Au3Ag8(100) in C2/m, 4.4 Å film by HISS (remark: doubtful) => density of states within about 0.2 eV of the Fermi level 0.273 states/eV per atom
IrSn4, film, in (100) orientation,, about 13 Å thick by PBEsol (remark: doubtful) => density of states within about 0.2 eV of the Fermi level 0.552 states/eV per atom
Hf2Sn(101) in I4/mcm, 12.9 Å film by PBEsol => density of states within about 0.2 eV of the Fermi level 0.593 states/eV per atom
RuIr in P-3m1 by WC => density of states within about 0.2 eV of the Fermi level 0.884 states/eV per atom, mean Fermi velocity 5.155 10⁵ m/s
YZrAs(100) in P4/nmm, 8.1 Å film by HSE06 => density of states within about 0.2 eV of the Fermi level 0.848 states/eV per atom
Sr2Cu(101) in I4/mcm, 12.9 Å film by HSE06 => density of states within about 0.2 eV of the Fermi level 0.621 states/eV per atom
Co3PtNi2 in P3m1, (11-20) surface, 6.4 Å film by HSE06 (remark: doubtful: the run may have ended in a false, metastable or unconverged electronic or spin state) => density of states within about 0.2 eV of the Fermi level 0.177 states/eV per atom, spin polarisation near the Fermi level 27.20 %
Nb2GaC(11-20) in R-3m, 9.4 Å film by r2SCAN => density of states within about 0.2 eV of the Fermi level 0.537 states/eV per atom